Simulation summary

Within DFT (PBEsol), CHfTi (R3m) (at a (0001) biaxial strain of +0.5%) is found to have a density of states within about 0.4 eV of the Fermi level of 0.586 states/eV per atom.
Within PET-OMat-S (machine-learned potential), C₄CrNb₅TiW (Pm) is found to have a shear modulus (Hill average) of 102.8 GPa, a Young's modulus (Hill average) of 267.9 GPa, a highest zone-centre vibration of the computed cell of 668.4 cm⁻¹ and an energy of mixing from TiNb5W2C4 and TiNb5Cr2C4 in the Pm structure of 6.786 meV/atom.
Within HSE06@PBE, Ge₃N₈Si₃ (P6̄) is found to have a theoretical widest gap near the Fermi level of 4.802 eV and a theoretical gap between filled and empty levels of 4.802 eV.
Ge₄Si₃Sn (P4̄3m) was studied in PBE+SOC (remark: doubtful: it includes the strain energy of another functional's geometry), where its energy of mixing from SiGe and SnGe in the F-43m structure equals 40.29 meV/atom.
Within DFT (PBEsol), the (010) surface plane of O₆SbSn₂Tl (Amm2) (film 5.8 angstroms in thickness) (remark: doubtful) is found to have a distance between the film's outermost nuclei of 7.987 Å.
Within r2SCAN meta-GGA, the (110) surface plane of β-nickel monoaluminide (film 8.2 angstroms in thickness) is found to have a density of states within about 0.2 eV of the Fermi level of 0.488 states/eV per atom.
Within DFT (PBEsol), As substituting for Si in B20 NiSi (P213) (1 in 16) is found to have a lattice constant a of 4.490 Å, a mean distance from the doped site to its 7 nearest neighbours of 2.502 Å and a change in volume per atom of 1.494 %.
Within DFT (PBE), the (010) surface plane of CdHgS₃Zn (Cm) (film 8.1 angstroms in thickness) is found to have a surface energy of 0.3 J/m².